Computed values

At the r²SCAN, of the electrons alone, at long wavelengths level, Li2CdSiS4 [Pmn21] shows a refractive index of 2.086 and a birefringence of 0.132.